Computed values

r2SCAN meta-GGA run on YNi₂Ge (R3̄m) finished: interband ε2 (0.5 eV) = 52, interband ε2 (0.75 eV) = 24, interband ε2 (1 eV) = 12, interband ε2 (1.25 eV) = 11, interband ε2 (1.5 eV) = 15, interband ε2 (2 eV) = 13
r2SCAN meta-GGA run on Mg₂Zn₁₅Al₂ (R3̄m) finished: interband ε2 (0.5 eV) = 201, interband ε2 (0.75 eV) = 103, interband ε2 (1 eV) = 66, interband ε2 (1.25 eV) = 64, interband ε2 (1.5 eV) = 51, interband ε2 (2 eV) = 40
r2SCAN meta-GGA run on Ca₂Zn₆Sn₃ (P6̄2m) finished: interband ε2 (3 eV) = 22, interband ε2 (5 eV) = 5.6
r2SCAN meta-GGA run on CaAu₁₀Sn (Pmmm) finished: interband ε2 (3 eV) = 9.4, interband ε2 (5 eV) = 5.0